Calculated properties

When a surface Ru atom (bonded to 6 Al and 4 Ru, and to C of the adsorbate; 0.2 Å above the adsorbate-free surface's top heavy atom) beside reacted CF3 (split into CF (on Ru) and 2 × F (on Al and Ru)) on bare (110) face of RuAl (at a coverage of 1.00/nm²) is calculated with r²SCAN+rVV10 (remark: other products may be lower), the shortest Ru-Al bond distance is 2.54 Å, the length of the longest ruthenium–aluminum bond is 2.77 Å, the minimum Ru–Ru bond length is 3.03 Å, the maximum bond distance r<sub>max</sub>(Ru–Ru) is 3.15 Å and the surface–adsorbate Ru–C bond length is 1.73 Å.